First-principles data

According to PBEsol, Sc2NiAl3 [P-3m1] has a Drude plasma energy (along c) of 4.912 eV, a resistivity times mean free path, ρλ (mean over directions) of 20.98 10⁻¹⁶ Ω m², a resistivity times mean free path, ρλ (in the basal plane) of 36.63 10⁻¹⁶ Ω m², a resistivity times mean free path, ρλ (along c) of 11.31 10⁻¹⁶ Ω m², a Poisson's ratio (Hill average) of 0.331 and a longitudinal speed of sound in a polycrystal of 6.054 km/s.
According to PBEsol, trigonal ZrAl2Ru3 [P-3m1, No. 164] has a Drude plasma energy (along c) of 4.191 eV, a resistivity times mean free path, ρλ (mean over directions) of 11.38 10⁻¹⁶ Ω m², a resistivity times mean free path, ρλ (in the basal plane) of 11.03 10⁻¹⁶ Ω m², a resistivity times mean free path, ρλ (along c) of 12.14 10⁻¹⁶ Ω m², a Poisson's ratio (Hill average) of 0.302 and a longitudinal speed of sound in a polycrystal of 6.276 km/s.